ωB97M-V//ωB97X-D3(BJ) predicts that the gas-phase abstraction pathway from TaF₅ + SiCl₃ to TaF₄ + SiCl₃F (remark: this method missed its lab check on activation energies; a lower saddle may exist; strong spin-orbit coupling is left out) has an activation enthalpy at 298 K relative to the separated reactants on the doublet surface of 11.8 kJ/mol. ωB97M-V//PBE0-D3(BJ) predicts that the gas-phase reaction Si(nPr)(OMe)3 + H2O → Si(nPr)(OH)(OMe)2 + MeOH (remark: not checked against measurements; the barrier from the reactants' complex may be much higher) has a single-step enthalpy of the transition state relative to separated reactants at 298 K of 91.3 kJ/mol, a one-step Gibbs activation energy at 298 K and 1 bar with respect to the free reactants of 147 kJ/mol, a one-step Gibbs activation energy at 500 K and 1 bar with respect to the free reactants of 182 kJ/mol and a one-step Gibbs activation energy at 700 K and 1 bar with respect to the free reactants of 216 kJ/mol. ωB97M(2)//PBE0-D3(BJ) gives the gas-phase reaction GeCl3(NHtBu) → GeCl3(NH2) + Me2C=CH2 (remark: not checked against measurements) a one-step activation enthalpy at 298 K of 270.7 kJ/mol. PBE0-D3(BJ) gives the gas-phase reaction AsH2Et → AsH + C2H6 (remark: not checked against measurements; the products need a change of spin) a one-step activation enthalpy at 298 K of 198.5 kJ/mol and a single-step entropy of the transition state relative to the reactants at 298 K and 1 bar of 7 J/(mol K). CCSD(T)//PBE0-D3(BJ) predicts that the gas-phase reaction Al(C2H5)3 → AlH(C2H5)2 + C2H4 (remark: the same calculation in ωB97M-V missed its lab check on main-group barriers) has a ΔH‡(298 K), single step of 126.0 kJ/mol. r2SCAN-D4//ωB97X-D3(BJ) gives the homogeneous gas reaction in which AlH(CH₃)₂ and SiH₂Cl₂ swap ligands to yield AlH₂(CH₃) and SiHCl₂CH₃ (remark: not checked against measurements) an activation enthalpy at 298 K relative to the separated reactants on the singlet surface of 51.4 kJ/mol. r2SCAN-D4//PBE0-D3(BJ) predicts that the gas-phase reaction GeH3(vinyl) → GeH2 + C2H4 (remark: not checked against measurements) has a one-step activation enthalpy at 298 K of 212.4 kJ/mol. PBE0-D3(BJ) gives the gas-phase reaction In(NHtBu)3 → In(NH2)(NHtBu)2 + Me2C=CH2 (remark: not checked against measurements) a one-step activation enthalpy at 298 K of 249.8 kJ/mol and a single-step entropy of the transition state relative to the reactants at 298 K and 1 bar of -5 J/(mol K). ωB97M-V//PBE0-D3(BJ) gives the gas-phase reaction Nb(NtBu)(NEt2)3 → Nb(NtBu)H(NEt2)2 + EtN=CHMe (remark: not checked against measurements; the saddle lies below the separated products) a one-step activation enthalpy at 298 K of 157.4 kJ/mol, an activation Gibbs energy ΔG‡ at 298 K and 1 bar for a single step of 163 kJ/mol, an activation Gibbs energy ΔG‡ at 500 K and 1 bar for a single step of 165 kJ/mol and an activation Gibbs energy ΔG‡ at 700 K and 1 bar for a single step of 167 kJ/mol. ωB97M-V//PBE0-D3(BJ) gives the gas-phase reaction SbH2(OSiMe3) → SbH + SiMe3(OH) (remark: not checked against measurements; the products need a change of spin) a one-step activation enthalpy at 298 K of 205.5 kJ/mol, an activation Gibbs energy ΔG‡ at 298 K and 1 bar for a single step of 206 kJ/mol, an activation Gibbs energy ΔG‡ at 500 K and 1 bar for a single step of 206 kJ/mol and an activation Gibbs energy ΔG‡ at 700 K and 1 bar for a single step of 206 kJ/mol. ωB97M-V//ωB97X-D3(BJ) predicts that the gas-phase reaction Hf(CH3O)3Cp + cyclo[OSiH2OSiH2OSiH2] → Hf(OSiH2OSiH2OSiH2OCH3)(CH3O)2Cp (second reactant: a molecular model of a siloxane ring of three Si; surface modeled: silica) (remark: not checked against measurements) has an activation enthalpy at 298 K relative to the separated reactants on the singlet surface of -41.9 kJ/mol. ωB97M-V predicts that the gas-phase reaction Pb(OiPr)4 → Pb(OH)(OiPr)3 + propene (remark: not checked against measurements) has a one-step activation enthalpy at 298 K of 245.1 kJ/mol, an activation Gibbs energy ΔG‡ at 298 K and 1 bar for a single step of 239 kJ/mol, an activation Gibbs energy ΔG‡ at 500 K and 1 bar for a single step of 235 kJ/mol, an activation Gibbs energy ΔG‡ at 700 K and 1 bar for a single step of 231 kJ/mol and a single-step entropy of the transition state relative to the reactants at 298 K and 1 bar of 20 J/(mol K). PBE0-D3(BJ) gives the gas-phase reaction Ru(hfac)2 + H2O → Ru(OH)(hfac) + Hhfac (hfac: hexafluoroacetylacetonato) (remark: not checked against measurements; the saddle lies below the separated products; a lower saddle may have been missed; the barrier from the reactants' complex may be much higher) a single-step enthalpy of the transition state relative to separated reactants at 298 K of 121.8 kJ/mol and an activation entropy at 298 K and 1 bar for a single step, relative to separated reactants of -152 J/(mol K). ωB97M(2)//PBE0-D3(BJ) predicts that the gas-phase reaction Y(NEtMe)3 + NH3 → Y(NH2)(NEtMe)2 + HNEtMe (remark: not checked against measurements; the saddle lies below the separated products; the reactants first form a complex; the barrier from the reactants' complex may be much higher) has a single-step enthalpy of the transition state relative to separated reactants at 298 K of -58.9 kJ/mol. ωB97M-V//PBE0-D3(BJ) predicts that the gas-phase reaction MoCl4 + H2 → MoHCl3 + HCl (remark: not checked against measurements; oxidative addition wasn't searched) has a single-step enthalpy of the transition state relative to separated reactants at 298 K of 129.6 kJ/mol, a one-step Gibbs activation energy at 298 K and 1 bar with respect to the free reactants of 160 kJ/mol, a one-step Gibbs activation energy at 500 K and 1 bar with respect to the free reactants of 181 kJ/mol and a one-step Gibbs activation energy at 700 K and 1 bar with respect to the free reactants of 203 kJ/mol. ωB97M(2)//PBE0-D3(BJ) predicts that the gas-phase reaction WO2HBr → WO2 + HBr (remark: not checked against measurements; the saddle lies below the separated products) has a one-step activation enthalpy at 298 K of 331.0 kJ/mol.